Crystal, Space group, Functional, Remark, net spin moment [μB/atom]
Gd₈Lu₇CrO₂₄, "P1̄, #2", r2SCAN meta-GGA, the magnetic order is undecided, 0.28